Computed values

- CsCu5AuP2 in P4/mmm, compare: mixture: DFT-LDA volume V calculated within the local density approximation (LDA) 17.48 Å³ per atom, LDA formation energy -0.183 eV atom⁻¹
- AsCo2Sc in No. 225, compare: mixture: DFT-LDA volume V calculated within the local density approximation (LDA) 12.31 Å³ per atom, LDA formation energy -0.493 eV atom⁻¹, largest magnetic moment on any atom from DFT-LDA 0.89 Bohr magnetons
- LuScO2 in R-3m, compare: mixture: DFT-LDA volume V calculated within the local density approximation (LDA) 15.09 Å³ per atom, LDA formation energy -3.202 eV atom⁻¹
- ITe4Y4 in No. 87, compare: mixture: DFT-LDA volume V calculated within the local density approximation (LDA) 29.45 Å³ per atom, LDA formation energy -1.429 eV atom⁻¹
- NiSc2 in No. 227, compare: structure: DFT-LDA volume V calculated within the local density approximation (LDA) 16.99 Å³ per atom, LDA formation energy -0.376 eV atom⁻¹
- CaCoI4SbSc2 in No. 160, compare: mixture: DFT-LDA volume V calculated within the local density approximation (LDA) 28.88 Å³ per atom, LDA formation energy -1.235 eV atom⁻¹
- Cs2Ba4CuZn4Ge4Si25 in I-4, compare: mixture: DFT-LDA volume V calculated within the local density approximation (LDA) 20.67 Å³ per atom, LDA formation energy -0.231 eV atom⁻¹
- Fe7Ge8Ni8 in No. 216, compare: mixture: DFT-LDA volume V calculated within the local density approximation (LDA) 13.60 Å³ per atom, LDA formation energy 0.036 eV atom⁻¹, largest magnetic moment on any atom from DFT-LDA 2.62 Bohr magnetons
- S4TlZr2 in No. 11, compare: mixture: DFT-LDA volume V calculated within the local density approximation (LDA) 23.76 Å³ per atom, LDA formation energy -1.424 eV atom⁻¹
- Cu4Sb3Y5 in No. 164, compare: mixture: DFT-LDA volume V calculated within the local density approximation (LDA) 22.37 Å³ per atom, LDA formation energy -0.695 eV atom⁻¹
- Ba7Ca8SnO16 in Pmn21, compare: mixture: DFT-LDA volume V calculated within the local density approximation (LDA) 16.57 Å³ per atom, LDA formation energy -2.951 eV atom⁻¹
- Ni2SbZr in No. 194, compare: mixture: DFT-LDA volume V calculated within the local density approximation (LDA) 15.09 Å³ per atom, LDA formation energy -0.633 eV atom⁻¹
- BiPt2Sm3Y2 in No. 121, compare: mixture: DFT-LDA (remark: 4f levels left out) volume V calculated within the local density approximation (LDA) 25.30 Å³ per atom, LDA formation energy -0.911 eV atom⁻¹
- La2MgSi2 in P4/mbm, compare: mixture: DFT-LDA volume V calculated within the local density approximation (LDA) 23.92 Å³ per atom, LDA formation energy -0.669 eV atom⁻¹
- Ta6In3C4 in P-6m2, compare: mixture: DFT-LDA volume V calculated within the local density approximation (LDA) 14.26 Å³ per atom, LDA formation energy -0.523 eV atom⁻¹
- HfO3Zn in No. 167, compare: mixture: DFT-LDA volume V calculated within the local density approximation (LDA) 11.41 Å³ per atom, LDA formation energy -2.888 eV atom⁻¹
- ordered Ge0.5Si0.5O2 in No. 15, compare: mixture: DFT-LDA volume V calculated within the local density approximation (LDA) 11.86 Å³ per atom, LDA formation energy -2.480 eV atom⁻¹
- N5Ta4 in No. 87, compare: mixture: DFT-LDA volume V calculated within the local density approximation (LDA) 10.81 Å³ per atom, LDA formation energy -1.475 eV atom⁻¹
- As8CuPd3 in No. 148, compare: mixture: DFT-LDA volume V calculated within the local density approximation (LDA) 17.26 Å³ per atom, LDA formation energy -0.260 eV atom⁻¹
- Bi3PtSr5 in No. 193, compare: mixture: DFT-LDA volume V calculated within the local density approximation (LDA) 32.32 Å³ per atom, LDA formation energy -0.928 eV atom⁻¹, largest magnetic moment on any atom from DFT-LDA 0.00 Bohr magnetons
- IrSiY in No. 62, compare: mixture: DFT-LDA volume V calculated within the local density approximation (LDA) 17.15 Å³ per atom, LDA formation energy -1.124 eV atom⁻¹
- Al2MoSi2Ti in No. 22, compare: mixture: DFT-LDA volume V calculated within the local density approximation (LDA) 14.18 Å³ per atom, LDA formation energy -0.450 eV atom⁻¹
- AgAl4O7 in No. 12, compare: mixture: DFT-LDA volume V calculated within the local density approximation (LDA) 10.10 Å³ per atom, LDA formation energy -2.819 eV atom⁻¹
- NaO4Ti5 in No. 164, compare: mixture: DFT-LDA volume V calculated within the local density approximation (LDA) 10.90 Å³ per atom, LDA formation energy -2.360 eV atom⁻¹